Relaxed structures from a DFT study of ZrCl4 adsorbed on bare WC(0001), ending in W

They can include metastable forms and reference structures, such as a clean host or a free molecule. Learned potentials proposed many of the starting structures, and made any amorphous part.

A slab (C36Cl4W48Zr), relaxed in r2SCAN+rVV10 with the first 36 atoms held:
89
Lattice="10.0706 0 0 -5.0353 8.7213 0 0 0 29" pbc="T T F"
W 0 0 5
W 5.035 0 5
W 2.518 1.454 5
W 7.553 1.454 5
W 0 2.907 5
W 5.035 2.907 5
W -2.518 4.361 5
W 2.518 4.361 5
W 0 5.814 5
W 5.035 5.814 5
W -2.518 7.268 5
W 2.518 7.268 5
C 1.679 0 6.416
C 6.714 0 6.416
C -0.839 1.454 6.416
C 4.196 1.454 6.416
C 1.679 2.907 6.416
C 6.714 2.907 6.416
C -0.839 4.361 6.416
C 4.196 4.361 6.416
C -3.357 5.814 6.416
C 1.679 5.814 6.416
C -0.839 7.268 6.416
C 4.196 7.268 6.416
W 0 0 7.833
W 5.035 0 7.833
W 2.518 1.454 7.833
W 7.553 1.454 7.833
W 0 2.907 7.833
W 5.035 2.907 7.833
W -2.518 4.361 7.833
W 2.518 4.361 7.833
W 0 5.814 7.833
W 5.035 5.814 7.833
W -2.518 7.268 7.833
W 2.518 7.268 7.833
C 1.681 0 9.253
C 6.715 0 9.253
C -0.839 1.454 9.25
C 4.199 1.457 9.254
C 1.682 2.91 9.252
C 6.712 2.909 9.257
C -0.843 4.362 9.252
C 4.199 4.359 9.262
C 1.678 5.814 9.255
C 6.711 5.813 9.26
C -0.842 7.269 9.252
C 4.197 7.267 9.257
W 0.003 0.001 10.666
W 5.035 0.002 10.664
W 2.523 1.455 10.665
W 7.553 1.457 10.668
W -0.001 2.908 10.659
W 5.037 2.907 10.683
W 2.521 4.359 10.674
W 7.55 4.358 10.675
W -0.004 5.816 10.666
W 5.036 5.811 10.679
W -2.519 7.266 10.672
W 2.515 7.269 10.669
C 1.682 0.006 12.1
C -0.832 1.454 12.092
C 4.204 1.456 12.108
C 1.679 2.906 12.087
C 6.709 2.906 12.126
C 4.201 4.331 12.142
C -0.837 4.358 12.091
C 1.666 5.816 12.114
C 6.716 5.798 12.129
C -0.846 7.269 12.095
C 4.178 7.295 12.103
C 1.678 8.716 12.091
W 7.57 1.417 13.444
W 2.524 1.455 13.445
W 0.025 2.915 13.433
W -0.025 5.813 13.448
W -0.008 8.703 13.442
W 0.011 0.034 13.459
W 5.055 2.861 13.545
W -2.485 4.324 13.503
W 2.474 4.352 13.468
W 5.041 5.837 13.462
W -2.522 7.296 13.465
W 2.515 7.295 13.473
Cl 3.312 5.805 15.403
Zr 5.943 4.965 16.002
Cl -1.852 4.201 16.083
Cl 4.823 2.808 16.165
Cl 5.971 6.801 17.502

A slab (C36Cl4W48Zr), relaxed in rev-vdW-DF2 with the first 36 atoms held:
89
Lattice="10.1008 0 0 -5.0504 8.7475 0 0 0 29.087" pbc="T T F"
W 0 0 5.015
W 5.05 0 5.015
W 2.526 1.458 5.015
W 7.576 1.458 5.015
W 0 2.916 5.015
W 5.05 2.916 5.015
W -2.526 4.374 5.015
W 2.526 4.374 5.015
W 0 5.831 5.015
W 5.05 5.831 5.015
W -2.526 7.29 5.015
W 2.526 7.29 5.015
C 1.684 0 6.435
C 6.734 0 6.435
C -0.842 1.458 6.435
C 4.209 1.458 6.435
C 1.684 2.916 6.435
C 6.734 2.916 6.435
C -0.841 4.374 6.435
C 4.209 4.374 6.435
C -3.367 5.831 6.435
C 1.684 5.831 6.435
C -0.842 7.29 6.435
C 4.209 7.29 6.435
W 0 0 7.857
W 5.05 0 7.857
W 2.526 1.458 7.857
W 7.576 1.458 7.857
W 0 2.916 7.857
W 5.05 2.916 7.857
W -2.526 4.374 7.857
W 2.526 4.374 7.857
W 0 5.831 7.857
W 5.05 5.831 7.857
W -2.526 7.29 7.857
W 2.526 7.29 7.857
C 6.733 0.001 9.279
C -0.841 1.459 9.277
C 4.209 1.459 9.281
C 1.687 2.918 9.279
C 6.732 2.917 9.28
C -0.844 4.375 9.279
C 4.21 4.371 9.284
C -3.366 5.832 9.285
C 1.683 5.832 9.281
C -0.845 7.29 9.28
C 4.21 7.29 9.281
C -3.363 8.746 9.282
W 0.004 0.002 10.701
W 5.045 0.002 10.702
W 2.53 1.455 10.704
W 7.574 1.462 10.7
W 0.002 2.917 10.694
W 5.048 2.912 10.71
W 2.528 4.372 10.706
W 7.573 4.373 10.704
W -0.001 5.835 10.702
W 5.051 5.83 10.703
W -2.528 7.286 10.715
W 2.523 7.293 10.699
C 6.732 0 12.126
C -0.832 1.46 12.129
C 1.687 2.915 12.13
C 6.716 2.91 12.145
C -0.823 4.374 12.117
C 1.677 5.838 12.149
C -0.864 7.292 12.144
C 4.192 7.317 12.125
C -3.358 8.736 12.149
C 4.216 1.462 12.152
C 4.211 4.336 12.155
C 6.736 5.825 12.17
W 0.007 0.032 13.491
W 7.588 1.424 13.482
W 2.528 1.465 13.49
W 0.033 2.921 13.482
W -2.484 4.317 13.516
W 2.5 4.374 13.513
W -0.016 5.843 13.486
W 5.013 5.848 13.472
W 2.514 7.317 13.511
W 0.003 8.734 13.488
W 5.072 2.888 13.586
W -2.532 7.296 13.593
Cl 3.364 5.845 15.463
Zr 6.282 5.148 15.832
Cl -1.686 3.855 15.957
Cl 4.985 3.01 16.185
Cl -2.697 7.332 16.235

A slab (C36Cl4W48Zr), relaxed in vdW-DF2 with the first 36 atoms held:
89
Lattice="10.3133 0 0 -5.1566 8.9315 0 0 0 29.6989" pbc="T T F"
W 0 0 5.12
W 5.156 0 5.12
W 2.579 1.489 5.12
W 7.735 1.489 5.12
W 0 2.977 5.12
W 5.156 2.977 5.12
W -2.579 4.466 5.12
W 2.579 4.466 5.12
W 0 5.954 5.12
W 5.156 5.954 5.12
W -2.579 7.443 5.12
W 2.579 7.443 5.12
C 1.719 0 6.571
C 6.876 0 6.571
C -0.859 1.489 6.571
C 4.297 1.489 6.571
C 1.719 2.977 6.571
C 6.876 2.977 6.571
C -0.859 4.466 6.571
C 4.297 4.466 6.571
C -3.438 5.954 6.571
C 1.72 5.954 6.571
C -0.859 7.443 6.571
C 4.297 7.443 6.571
W 0 0 8.022
W 5.156 0 8.022
W 2.579 1.489 8.022
W 7.735 1.489 8.022
W 0 2.977 8.022
W 5.156 2.977 8.022
W -2.579 4.466 8.022
W 2.579 4.466 8.022
W 0 5.954 8.022
W 5.156 5.954 8.022
W -2.579 7.443 8.022
W 2.579 7.443 8.022
C 1.721 0 9.472
C 6.877 -0.001 9.472
C -0.86 1.488 9.47
C 4.3 1.492 9.474
C 1.722 2.981 9.471
C 6.874 2.98 9.478
C -0.863 4.466 9.472
C 4.3 4.465 9.483
C 1.719 5.954 9.475
C 6.873 5.953 9.481
C -0.862 7.444 9.47
C 4.298 7.442 9.477
W 0.002 0.001 10.918
W 5.157 0.002 10.916
W 2.584 1.491 10.917
W 7.735 1.492 10.921
W -0.001 2.978 10.911
W 5.158 2.978 10.938
W 2.582 4.465 10.927
W 7.731 4.464 10.931
W -0.004 5.955 10.918
W 5.156 5.95 10.934
W -2.58 7.441 10.925
W 2.577 7.443 10.922
C 1.724 0.007 12.38
C -0.851 1.489 12.373
C 4.308 1.492 12.392
C 1.723 2.981 12.37
C 6.871 2.978 12.414
C 4.305 4.441 12.431
C -0.859 4.462 12.374
C 6.874 5.936 12.42
C 1.709 5.955 12.396
C -0.865 7.444 12.376
C 4.279 7.467 12.388
C 1.721 8.923 12.374
W 0.024 2.985 13.745
W 0.011 0.034 13.771
W 2.586 1.485 13.759
W 7.756 1.452 13.758
W -2.542 4.425 13.825
W 2.525 4.446 13.786
W -0.022 5.954 13.758
W 5.182 5.98 13.791
W -2.579 7.479 13.78
W 2.567 7.482 13.788
W -0.012 8.91 13.756
W 5.174 2.932 13.859
Cl 3.342 5.936 15.842
Zr 6.047 5.108 16.421
Cl -1.941 4.345 16.549
Cl 4.96 2.88 16.611
Cl 6.067 6.989 17.934

A slab (C36Cl4W48Zr), relaxed in rev-vdW-DF2 with the first 36 atoms held:
89
Lattice="10.1008 0 0 -5.0504 8.7475 0 0 0 29.087" pbc="T T F"
W 0 0 5.015
W 5.05 0 5.015
W 2.526 1.458 5.015
W 7.576 1.458 5.015
W 0 2.916 5.015
W 5.05 2.916 5.015
W -2.526 4.374 5.015
W 2.526 4.374 5.015
W 0 5.831 5.015
W 5.05 5.831 5.015
W -2.526 7.29 5.015
W 2.526 7.29 5.015
C 1.684 0 6.435
C 6.734 0 6.435
C -0.842 1.458 6.435
C 4.209 1.458 6.435
C 1.684 2.916 6.435
C 6.734 2.916 6.435
C -0.841 4.374 6.435
C 4.209 4.374 6.435
C -3.367 5.831 6.435
C 1.684 5.831 6.435
C -0.842 7.29 6.435
C 4.209 7.29 6.435
W 0 0 7.857
W 5.05 0 7.857
W 2.526 1.458 7.857
W 7.576 1.458 7.857
W 0 2.916 7.857
W 5.05 2.916 7.857
W -2.526 4.374 7.857
W 2.526 4.374 7.857
W 0 5.831 7.857
W 5.05 5.831 7.857
W -2.526 7.29 7.857
W 2.526 7.29 7.857
C 1.686 0 9.281
C 6.733 0.001 9.283
C -0.842 1.458 9.281
C 4.208 1.459 9.283
C 1.685 2.921 9.284
C 6.733 2.914 9.281
C -0.842 4.373 9.287
C 4.204 4.375 9.284
C -3.366 5.832 9.281
C 1.684 5.831 9.288
C -0.841 7.291 9.283
C 4.21 7.29 9.287
W 0.007 0.001 10.697
W 5.048 0.005 10.704
W 2.529 1.462 10.698
W 7.573 1.454 10.702
W 0.002 2.912 10.703
W 5.046 2.916 10.698
W 2.521 4.382 10.715
W 7.572 4.369 10.698
W 0 5.832 10.703
W 5.053 5.828 10.703
W -2.52 7.29 10.702
W 2.526 7.29 10.703
C 1.696 0 12.135
C 4.211 1.452 12.139
C 9.255 1.453 12.133
C 6.725 2.903 12.135
C -0.863 4.339 12.141
C -3.362 5.832 12.134
C 4.247 7.29 12.141
C 6.704 0.006 12.15
C 1.692 2.934 12.154
C 4.186 4.374 12.155
C 1.678 5.84 12.176
C -0.833 7.319 12.152
W 0.044 0.059 13.505
W 2.529 1.458 13.48
W 7.571 1.46 13.494
W 0.013 2.866 13.502
W 5.049 2.914 13.481
W 7.506 4.364 13.506
W -0.049 5.827 13.493
W 5.084 5.795 13.502
W -2.524 7.294 13.494
W 2.554 7.332 13.494
W 5.045 0.012 13.562
W 2.529 4.363 13.584
Cl -0.891 4.326 15.337
Cl 4.272 7.309 15.335
Zr 1.214 6.639 15.763
Cl 2.442 4.515 16.194
Cl 5.048 0.001 16.268

A slab (C36Cl4W48Zr), relaxed in vdW-DF2 with the first 36 atoms held:
89
Lattice="10.3133 0 0 -5.1566 8.9315 0 0 0 29.6989" pbc="T T F"
W 0 0 5.12
W 5.156 0 5.12
W 2.579 1.489 5.12
W 7.735 1.489 5.12
W 0 2.977 5.12
W 5.156 2.977 5.12
W -2.579 4.466 5.12
W 2.579 4.466 5.12
W 0 5.954 5.12
W 5.156 5.954 5.12
W -2.579 7.443 5.12
W 2.579 7.443 5.12
C 1.719 0 6.571
C 6.876 0 6.571
C -0.859 1.489 6.571
C 4.297 1.489 6.571
C 1.719 2.977 6.571
C 6.876 2.977 6.571
C -0.859 4.466 6.571
C 4.297 4.466 6.571
C -3.438 5.954 6.571
C 1.72 5.954 6.571
C -0.859 7.443 6.571
C 4.297 7.443 6.571
W 0 0 8.022
W 5.156 0 8.022
W 2.579 1.489 8.022
W 7.735 1.489 8.022
W 0 2.977 8.022
W 5.156 2.977 8.022
W -2.579 4.466 8.022
W 2.579 4.466 8.022
W 0 5.954 8.022
W 5.156 5.954 8.022
W -2.579 7.443 8.022
W 2.579 7.443 8.022
C 1.72 -0.001 9.474
C 6.875 0.001 9.477
C -0.859 1.488 9.474
C 4.297 1.489 9.474
C 1.72 2.983 9.477
C 6.875 2.975 9.474
C -0.859 4.466 9.482
C 4.292 4.468 9.478
C -3.438 5.954 9.474
C 1.72 5.954 9.484
C -0.859 7.444 9.477
C 4.298 7.443 9.482
W 0.007 0.001 10.917
W 5.155 0.005 10.925
W 2.581 1.493 10.915
W 7.734 1.485 10.92
W 0.002 2.975 10.923
W 5.152 2.977 10.915
W 2.573 4.475 10.938
W 7.732 4.46 10.917
W 0 5.955 10.926
W 5.158 5.951 10.923
W -2.575 7.442 10.92
W 2.579 7.444 10.926
C 1.729 0.001 12.38
C 6.848 0.003 12.399
C -0.857 1.484 12.379
C 4.299 1.484 12.38
C 1.726 2.994 12.403
C 6.867 2.967 12.38
C -0.88 4.432 12.398
C 4.276 4.466 12.404
C 6.876 5.949 12.381
C 1.71 5.968 12.436
C 4.334 7.443 12.399
C -0.85 7.468 12.401
W 5.147 0.018 13.826
W 0.049 0.069 13.78
W 2.586 1.485 13.751
W 7.726 1.491 13.764
W 0.016 2.919 13.777
W 5.156 2.969 13.751
W 7.654 4.455 13.781
W 5.196 5.91 13.777
W -0.052 5.958 13.779
W -2.576 7.451 13.763
W 2.601 7.492 13.781
W 2.589 4.442 13.859
Cl -0.933 4.401 15.709
Cl 4.388 7.474 15.707
Zr 1.25 6.759 16.122
Cl 2.496 4.606 16.595
Cl 0.044 8.858 16.771

A slab (C36W48), relaxed in rev-vdW-DF2 with the first 36 atoms held:
84
Lattice="10.1008 0 0 -5.0504 8.7475 0 0 0 29.087" pbc="T T F"
W 0 0 5.015
W 5.05 0 5.015
W 2.526 1.458 5.015
W 7.576 1.458 5.015
W 0 2.916 5.015
W 5.05 2.916 5.015
W -2.526 4.374 5.015
W 2.526 4.374 5.015
W 0 5.831 5.015
W 5.05 5.831 5.015
W -2.526 7.29 5.015
W 2.526 7.29 5.015
C 1.684 0 6.435
C 6.734 0 6.435
C -0.842 1.458 6.435
C 4.209 1.458 6.435
C 1.684 2.916 6.435
C 6.734 2.916 6.435
C -0.841 4.374 6.435
C 4.209 4.374 6.435
C -3.367 5.831 6.435
C 1.684 5.831 6.435
C -0.842 7.29 6.435
C 4.209 7.29 6.435
W 0 0 7.857
W 5.05 0 7.857
W 2.526 1.458 7.857
W 7.576 1.458 7.857
W 0 2.916 7.857
W 5.05 2.916 7.857
W -2.526 4.374 7.857
W 2.526 4.374 7.857
W 0 5.831 7.857
W 5.05 5.831 7.857
W -2.526 7.29 7.857
W 2.526 7.29 7.857
C 1.684 0 9.281
C 6.734 0.001 9.281
C -0.842 1.458 9.282
C 4.209 1.458 9.281
C 1.684 2.916 9.281
C 6.734 2.916 9.281
C -0.841 4.374 9.281
C 4.209 4.374 9.281
C -3.367 5.832 9.281
C 1.684 5.832 9.282
C -0.842 7.29 9.281
C 4.209 7.29 9.282
W 0 0 10.704
W 5.05 0 10.704
W 2.526 1.458 10.704
W 7.576 1.458 10.704
W 0 2.916 10.704
W 5.05 2.916 10.704
W -2.525 4.374 10.704
W 2.525 4.374 10.704
W 0 5.832 10.704
W 5.05 5.832 10.704
W -2.525 7.29 10.704
W 2.525 7.29 10.704
C 4.208 1.457 12.142
C 9.258 1.457 12.142
C 1.683 2.915 12.142
C 6.733 2.915 12.142
C -0.843 4.372 12.142
C 4.208 4.372 12.142
C 1.683 5.83 12.141
C 6.733 5.83 12.142
C -0.842 7.288 12.142
C 4.208 7.288 12.142
C -3.367 8.746 12.142
C 1.683 8.746 12.141
W 0 0.001 13.5
W 5.05 0 13.501
W 2.525 1.457 13.501
W 7.575 1.457 13.501
W 0.001 2.916 13.5
W 5.051 2.916 13.501
W -2.525 4.373 13.5
W 2.525 4.374 13.501
W 0 5.832 13.5
W 5.05 5.831 13.5
W -2.526 7.289 13.501
W 2.525 7.29 13.501
